DFT results

LiNaO6Ta2 (No. 146) | MACE-MPA-0 (machine-learned potential) | polycrystalline transverse sound velocity 3.197 km/s | Debye temperature Θ_D from the average sound velocity 463.8 K
As3In4Sb (No. 215) | PET-OMat-S (machine-learned potential) | polycrystalline transverse sound velocity 2.077 km/s | Debye temperature Θ_D from the average sound velocity 218.6 K
Co2Fe3Ni (No. 164) | GGA-PBE | polycrystalline transverse sound velocity 2.155 km/s | Debye temperature Θ_D from the average sound velocity 321.4 K
B4HfSc (No. 71) | SevenNet-0 (machine-learned potential) | polycrystalline transverse sound velocity 3.510 km/s | Debye temperature Θ_D from the average sound velocity 541.7 K